Simulation summary

DFT (PBEsol) run on ordered Mg0.5Zn0.5O in C2/m, ε = +3% along [010], all other strain components zero finished: total (electronic + ionic) dielectric constant = 20